Simulation summary

Calculations on an O atom (bonded to 2 Ga and 2 Zn; 3.33 Å from the defect) at interstitial H (charge -1; as a hydroxyl; nearest metals Zn at 2.4 Å, Ga at 2.4 Å, Ga at 2.4 Å, Zn at 2.5 Å and Ga at 2.6 Å) in amorphous ternary oxide containing gallium and zinc in a mole ratio of 2 to 1 with r2SCAN meta-GGA (remark: not checked against measurements; a learned potential made the glass; metals trap two of the electrons; includes a lasting rearrangement of the glass; without the cell's charged background, about 0.2 eV higher per unit of positive charge; with the core hole its sign may differ) yield an initial-state O 1s core-level binding energy shift relative to the O average in the defect-free film of 0.37 eV and an O 1s binding energy shift in the initial-state approximation, relative to the same atom without the defect of 0.10 eV.